First-principles data

HSE06-D3(BJ)//r2SCAN+rVV10 predicts that the etch step *OH + *OH → *O + H2O(g) (H2O forming from OH and a neighbouring OH; once the site has reacted with 2 HF) on bare β-Ga2O3(010) (1.37 nm² cell) (remark: not checked against measurements; the initial surface may have a lower form; the product is barely a minimum; the surface is metastable, as it has a lower form) has a reaction energy (to the adsorbed products, before desorption) of 1.78 eV. HSE06 ΔSCF on r2SCAN+rVV10 geometries gives an O atom (in a molecule with no bond to the surface; bonded to C and Si; one of 3 alike) of intact adsorbed (3-aminopropyl)triethoxysilane on β-Si3N4(0001) with 6.0 NH2 and 6.0 NH per nm² (coverage 0.67 per nm²) (remark: its lab check passed, but had no case like this) a core-level O 1s binding energy (from the vacuum level of the adsorbate-free surface, calibrated to one measured line) of 536.66 eV. HSE06 on r2SCAN geometries predicts that a Ga atom (bonded to 4 O at 1.82 to 1.87 Å) (the higher in coupling of 2 such) in a-In–Ga–Zn–O with cation ratio In:Ga:Zn = 3:2:1 (pristine, quenched model 4) (remark: such values missed their lab check; a learned potential made the glass) has a quadrupole coupling C_Q of ⁷¹Ga of 17.3 MHz. LAK on r2SCAN geometries predicts that an O atom (bonded to 3 Ga; 2.79 Å from the defect) at an O vacancy holding one H (charge +1; as H on metal; the missing O was bonded to 3 Ga; nearest metals Ga at 1.6 Å, Ga at 1.9 Å, Ga at 2.3 Å, Ga at 3.2 Å and Ga at 3.6 Å) in amorphous gallium-zinc oxide (5:1 Ga:Zn) (remark: such values missed their lab check; a learned potential made the glass; includes a lasting rearrangement of the glass) has a quadrupole coupling C_Q of ¹⁷O of 5.44 MHz. r2SCAN predicts that an O atom (bonded to 1 In and 3 Ga; to 3 Ga without the defect; 3.33 Å from the defect) at an O vacancy (charge 0; the missing O was bonded to 1 In, 1 Ga and 2 Zn; nearest metals Zn at 1.7 Å, In at 1.7 Å, Zn at 1.8 Å, Ga at 2.4 Å and Ga at 3.6 Å) in a-In–Ga–Zn–O with cation ratio In:Ga:Zn = 1:4:1 (remark: such values missed their lab check; a learned potential made the glass) has a quadrupole coupling C_Q of ¹⁷O of 3.20 MHz and a field-gradient asymmetry η of 0.71. PBE0-D3(BJ)//ωB97X-D3(BJ) gives the gas-phase dissociative ionization e⁻ + Fe(chd)(CO)3 → Fe(chd)(CO)2 + CO⁺ + 2 e⁻ (chd: 1,3-cyclohexadiene) (remark: not checked against measurements; the double hybrid and the other functionals disagree; a ground state's spin is unsure) a thermochemical threshold energy at 0 K of 16.01 eV. r2SCAN gives an O atom (bonded to 2 Ga and 1 Zn; 3.97 Å from the defect) at an O vacancy (charge 0; the missing O was bonded to 3 Ga; nearest metals Ga at 1.4 Å, Ga at 1.5 Å, Ga at 2.8 Å, Ga at 3.4 Å and Ga at 3.6 Å) in amorphous gallium-zinc oxide (2:1 Ga:Zn) (remark: not checked against measurements; a learned potential made the glass; includes a lasting rearrangement of the glass; with the core hole its sign may differ) an initial-state O 1s binding-energy shift (relative to its element's mean in the defect-free film) of -0.36 eV and an initial-state O 1s binding-energy shift (relative to the same atom without the defect) of -0.15 eV. PBEsol on HSE06 geometries gives Rh on Zn's site in wurtzite ZnO (space group P63mc) (charge +2, spin 1/2, about Cs symmetry, nucleus: Zn with 4 O at 1.92 to 2.09 Å, 3.0 Å from the atom with the most spin, mean of 2 alike) a quadrupole coupling eQVzz/h of ⁶⁷Zn of 30.4 MHz and a net spin on the atom (in its Voronoi cell) of 0.000 electrons. r2SCAN+rVV10//rev-vdW-DF2 predicts that MoO2Br2* on Mo3Si(110) (Si-terminated) with 11.8 O per nm² pre-adsorbed (supercell area of 1.35 nm²) (remark: the same calculation in rev-vdW-DF2 missed its lab check on clean surfaces; the surface itself rearranges; the layer rearranges into a higher form than its reference, and a lower one may exist; the layer has a lower arrangement that the search missed) has an adsorption energy (negative if bound) of -2.86 eV. r2SCAN predicts that Al-site As in sapphire (alumina) (net magnetization 1 μB (q = +1), 0 μB (q = 0)) (remark: one charge is never the lowest (negative U); such values missed their lab check) has a relaxation energy (charge +1, from the geometry of charge 0) of 1.32 eV, a Huang Rhys factor (charge +1, from the geometry of charge 0) of 18, an effective phonon energy (charge +1, along the +1/0 configuration coordinate) of 63 meV, a relaxation energy (charge 0, from the geometry of charge +1) of 1.52 eV, a Huang Rhys factor (charge 0, from the geometry of charge +1) of 21 and an effective phonon energy (charge 0, along the +1/0 configuration coordinate) of 65 meV. RPBE predicts that the fcc Al Σ9 (221)/[1-10] symmetric tilt GB with Hg substituted for Al (0 K tensile test normal to the GB at fixed cross section, one Hg solute per 0.48 nm² of GB, bicrystal model with 80 sites, 5.6 Å smallest width and 14 Å GB spacing, elongation relative to the clean bicrystal, tension positive) has a normal stress (at 14.25% strain) of 6.2 GPa and a normal stress (at 15% strain) of 5.2 GPa. r2SCAN+rVV10 predicts that initially adsorbate-free Si(111)-(2×2) with adatoms and rest atoms, bearing 7.8 adsorbed HF per nm² (1.53 nm² supercell) (remark: a rebuilt layer, which a real surface needn't reach; from a provisional projection) has a mean ICOHP of the intact back bonds to Si before the modification (surface Si bonded to 1 H of the added atoms) of -5.23 eV and a mean ICOHP of the intact back bonds to Si after the modification (surface Si bonded to 1 H of the added atoms) of -5.60 eV. HSE06 gives a pair made of a single vacancy and a F interstitial defect in Ge (germanium) (at the measured lattice, charge 0, spin 1/2, about Cs symmetry, nucleus: Ge with 4 Ge at 2.45 Å, 4.0 Å from the atom with the most spin) (remark: sensitive to the k-mesh; rough, as it's sensitive to the k-mesh; the isotropic part lacks core polarization) a principal ⁷³Ge hyperfine value (smallest in size) of -16.4 MHz, a principal ⁷³Ge hyperfine value (middle in size) of -17.0 MHz and a principal ⁷³Ge hyperfine value (largest in size) of -23.8 MHz. PBEsol on HSE06 geometries gives Ge on Y's site next to N on O's site in cubic Y2O3 (space group Ia-3) (charge +1, spin 1/2, on the Y site with 6 O at a mean 2.28 Å, about C1 symmetry, nucleus: Ge with 3 O at 1.82 to 1.83 Å and 1 N at 1.86 Å, part of the defect, 1.86 Å from the atom with the most spin) (remark: the isotropic part lacks core polarization) an isotropic ⁷³Ge hyperfine coupling a of 22.9 MHz and an axial ⁷³Ge hyperfine coupling b (A∥ = a + 2b) of 0.35 MHz. HISS predicts that V_Ge near the SiO2/Si0.25Ge0.75(001) interface (Si0.25Ge0.75 strain-relaxed) (6.1 Å into the Si0.25Ge0.75 from interface 2, site bonded to 3 Ge + 1 Si, EF at the Si0.25Ge0.75 VBM, vs. Ge) (remark: one site in one model; not checked against measurements) has a formation energy (charge 0) of 4.19 eV, a formation energy (charge -1) of 4.51 eV, a formation energy (charge -3) of 6.48 eV and a formation energy (charge -4) of 7.88 eV. r2SCAN gives MgZnO2 (Pmc21) with Sb replacing 12.5% of the Mg atoms, i.e. 2.6×10²¹ Sb atoms per cm³ (ordered alloy, periodic array of neutral dopants, at the undoped r2SCAN lattice, site symmetry m) (remark: not checked against measurements; the host is distorted throughout the cell; another form is close in energy, and other methods may prefer it) a mean nearest-neighbor distance of Sb of 2.265 Å, a shortest nearest-neighbor distance of Sb of 2.077 Å, a longest nearest-neighbor distance of Sb of 2.569 Å, a displacement of Sb from the lattice site of 0.31 Å, a magnetic moment per dopant of 1 μB and a mean nearest-neighbor distance of the replaced atom in the undoped host of 1.964 Å. RPBE//rev-vdW-DF2 gives the reaction MoH2Cp2* → MoH2(Cp)* + (Cp)* on Si-terminated tetragonal MoSi2(112) precovered with 3.0 (Cp) per nm² (supercell area of 1.65 nm²) (remark: the saddle has no imaginary mode on a rigid slab; the search may have missed a lower arrangement of the layer; a lower path may have been missed; DFT didn't follow the whole path) an energy of the transition state relative to the gas-phase reactant of 3.08 eV. LC-ωPBE-D3(BJ)/SMD//B3LYP-D4 predicts that acid hydrolysis of the Si–N bond in the silicon nitride cluster model Si(NH2)3-NH2 by H3O⁺ in aqueous solution (1 additional explicit water molecule(s), etchant 1 mol/L, associative pathway) (remark: this method missed its lab check; with so few waters the separated reactants lie too high, so the etchant seems too reactive) has a Gibbs energy of the product complex relative to the separated reactants (25 °C) of -164.1 kJ/mol. PBEsol predicts that Cr(i) migration in InP (indium phosphide) (path: the lowest for long-range travel, charge +1) has a migration barrier of 0.83 eV. r2SCAN+rVV10 gives the W/o-HfO2/W stack in short circuit ((001)-oriented Pca2_1 film, (110)-oriented metal) (8 cation planes thick, bcc W strained to fit the film, abrupt single-domain model, polarization counted from cubic fluorite, with 1/2 H added for each outermost cation at its top interface, polarized toward the top interface, at the interface that the polarization points toward) (remark: not checked against measurements) an areal density of contacts from the film's Hf to the electrode's W of 28.0 per nm², a shortest length of contacts from the film's Hf to the electrode's W of 2.83 Å and a mean length of contacts from the film's Hf to the electrode's W of 3.25 Å. HSE06 (partly with r2SCAN force constants) + T-matrix and Boltzmann transport predicts that Si on Zr's site in monoclinic ZrO2 (space group P21/c) (neutral, Si relaxed off the site, 1e20 defects/cm³, averaged over directions) (remark: the same calculation in r2SCAN missed its lab check; the host's anharmonic force constants fit less well than usual) has a lattice thermal conductivity at 200 K of 12.0 W/(m K), a lattice thermal conductivity at 400 K of 6.71 W/(m K) and a lattice thermal conductivity at 600 K of 4.89 W/(m K). HSE06 on r2SCAN geometries gives a Ga atom (neighbours O at 1.83, 1.84 and 1.90 Å; H at 1.65 Å; nearest metal Ga at 3.04 Å; 1.65 Å from the defect) at an O vacancy holding one H (charge 0; as H on metal; the missing O was bonded to 1 Ga and 3 Zn; nearest metals Zn at 1.7 Å, Zn at 2.0 Å, Zn at 2.1 Å, Ga at 2.2 Å and Zn at 3.3 Å) in amorphous Ga-Zn oxide (Ga:Zn = 1:2) (remark: not checked against measurements; a learned potential made the glass; this method's Ga and In couplings were 30 to 70% too small in two measured radicals; the isotropic part lacks core polarization; this form is never the stable one in HSE06) an isotropic ⁶⁹Ga hyperfine coupling of 586 MHz, a principal ⁶⁹Ga hyperfine value (smallest in size) of 556 MHz, a principal ⁶⁹Ga hyperfine value (middle in size) of 556 MHz and a principal ⁶⁹Ga hyperfine value (largest in size) of 648 MHz. RPBE on r2SCAN geometries gives vacancy-mediated migration of Au in RuAl (ruthenium aluminide) (space group Pm-3m) (starting pair Au_Al–V_Al, lowest pair with Au at Ru's site, elemental or spontaneous-vacancy rich limits, no competing compounds) (remark: the same calculation in r2SCAN missed its lab check; a structure wasn't relaxed in its final electronic state; the lowest pair isn't fully relaxed; a lower, disordered structure isn't counted; an upper bound; the vacancy wasn't relaxed in its final electronic state; diffusion in real samples may be far faster) an activation energy of diffusion with equilibrium vacancies (Ru-rich) of 4.94 eV and an activation energy of diffusion with equilibrium vacancies (Al-rich) of 6.21 eV. rev-vdW-DF2 gives N2H4(ads) on Ir(211) precovered with cyclopentadienyl (Cp) groups at 1.6 per nm² (supercell area of 1.82 nm²) (remark: this method missed its lab check on clean surfaces; the clean surface's cell may differ in width) a change in adsorption energy from the clean surface (positive if weaker) of 0.45 eV.